Simulation summary

Task: estimate the r²SCAN+rVV10 result for MgTi2Rh3 in P4/mmm.
Answer: density of states within about 0.4 eV of the Fermi energy 0.742 states/eV per atom

Q: What does DFT (LDA) give for a substitutional iodine impurity at the selenium site (next to 3 Nb) in trigonal MoNbS2Se2 in P3m1 (1 in 8) (remark: doubtful: it includes the strain energy of another functional's geometry)?
A: The substitutional energy is -0.22 eV.

Task: estimate the PET-OMat-S (machine-learned potential) result for cubic FeMn4Rh7Si4 in P-43m (remark: doubtful: the cell and its end members may not have kept one structure).
Answer: formation energy referenced to the Fm-3m phases of MnFe2Si and MnRh2Si 8.322 meV per atom

Q: What does DFT-r2SCAN give for the (100) surface of HfZrTa2Si2 in I4mm (7.6 Å film)?
A: The density of states within about 0.2 eV of the Fermi energy is 0.887 states/eV per atom.